Pd8CuGe2 (space group Immm), (001) surface, 5.7 Å film
functional: PBEsol
work function φ: 5.14 eV

GaSnBi, (110) film, about 12 Å thick, with In for the outermost Ga
functional: optPBE-vdW
work function φ: 4.07 eV

Mg4Pt2GaGe, (11-20) film, about 11 Å thick (on the ordered crystal's own axes), with Hg for the outermost Mg
functional: HISS
work function φ: 4.61 eV

SrGa₅ (space group P6/mmm, #191), (11-20) surface plane, film thickness 11.4 Å
functional: PBEsol
work function φ: 3.41 eV

SrMnGe (space group P4/nmm, #129), (100) surface plane, film thickness 9.9 Å
functional: r2SCAN
work function φ: 3.00 eV

ZrSnTe4 (space group P2/m), sheet, 1 layer
functional: rMS-RPBEl
work function φ: 5.16 eV

Sr₂MgSn (space group Fm-3m, #225), (110) surface plane, film thickness 8.5 Å
functional: PBEsol
remark: doubtful
work function φ: 3.18 eV

B11 TiAg, (101) surface plane, film thickness 13.5 Å
functional: r²SCAN+SOC
work function φ: 4.11 eV

KBaSb (space group P63/mmc), (10-10) surface, 10.3 Å film
functional: AM05
work function φ: 2.64 eV

AuSb (space group Fm-3m, #225), (110) surface plane, film thickness 8.0 Å
functional: HSE06
work function φ: 4.74 eV

Ca3Co4Ga2 (space group C2/m), (010) surface, 4.1 Å film
functional: r2SCAN
remark: doubtful
work function φ: 2.52 eV

Ta4W, (100) film, about 7 Å thick ({210} on the underlying cubic axes), with Mo for the outermost Ta
functional: r2SCAN
work function φ: 4.09 eV

Au₈Ag₃In₂ (space group Cmmm, #65), (110) surface plane, film thickness 14.0 Å
functional: r2SCAN
work function φ: 4.59 eV

MoCr₄ (space group I4/m, #87), (100) surface plane, film thickness 16.1 Å
functional: PBEsol
work function φ: 4.46 eV

Sn₂GeS₂Se₄, Bi_{Sn} center in a sheet, Bi doping level: 25%
functional: r2SCAN
remark: doubtful
work function φ: 6.10 eV

Pt₃Ag₇ (space group Pmm2, #25), (110) surface plane, film thickness 4.6 Å
functional: PBEsol
work function φ: 5.07 eV

Ti₄AlSiC₂ (space group P-6m2, #187), (11-20) surface plane, film thickness 7.6 Å
functional: N12
work function φ: 3.01 eV

Ta3Al2 (space group P4/mbm), (101) surface, 10.8 Å film
functional: HSE06
work function φ: 3.82 eV

VNi2Al (space group Fm-3m), (110) surface, 8.1 Å film
functional: mBEEF
work function φ: 4.65 eV

PtNiAgAl₃ (space group P3m1, #156), (11-20) surface plane, film thickness 8.6 Å
functional: PBEsol
work function φ: 4.39 eV

Ca₅Au₄Ge (space group P4/mmm, #123), (110) surface plane, film thickness 10.0 Å
functional: r2SCAN
work function φ: 2.92 eV

TaMo7 (space group R-3m), (10-10) surface, 6.4 Å film
functional: PBEsol
work function φ: 4.12 eV

VCr₂Mn₃ (space group P4/mmm, #123), (110) surface plane, film thickness 9.9 Å
functional: r²SCAN+rVV10
work function φ: 4.90 eV

BaPd2Sb2 (space group P4/nmm), (100) surface, 7.1 Å film
functional: r²SCAN+SOC
work function φ: 3.73 eV